Calculated properties

La2Pd3As in Fmmm / r²SCAN / worst-axis resistivity scaling figure of merit ρ0 × λ 115 ×10⁻¹⁶ Ω m²
NbRu2Ir in P4/mmm / r²SCAN / colour parameter L* 82 / CIE 1976 a* coordinate 0.00 / b* (CIELAB color) -6 / CIELAB chroma C* 6